Crystal & Symmetry & Case & Theory & Remark & Surface energy per unit area [J/m^2] \\
\hline
(010)-oriented ordered Mg0.25Zn0.75Se0.25Te0.75 surface & Cm & 6.4 Å slab & PBEsol & - & 0.31 \\
Hf4NbC5 & I4/m & (100) surface, 14.5 Å film & PBEsol & - & 2.69 \\
LaIrIn4 intermetallic & Pmma & (001) slab, 7.4 Å slab & vdW-DF-C09 & doubtful: it includes the strain energy of another functional's geometry & 1.21 \\
(100)-oriented orthorhombic beryllium silicon nitride surface & Pna2_1 & 10.0 Å slab & HSE06 & - & 2.60 \\
(11-20)-oriented ordered Hf0.25Zr0.5Ti0.25N surface & P-6m2 & 6.2 Å slab & r²SCAN & - & 2.48 \\
barium strontium bismuth oxide Ba2Sr4Bi3O2 & I4/mmm & (101) slab, 14.9 Å slab & MACE-MPA-0 (machine-learned potential) & - & 0.52 \\
Ti3Zn2O & P4132 & (001) surface, 6.7 Å film & r²SCAN & - & 2.11 \\
MgLaCu2Ga2 intermetallic & P-3m1 & (11-20) slab, 8.5 Å slab & SG4 & doubtful: it includes the strain energy of another functional's geometry & 1.29 \\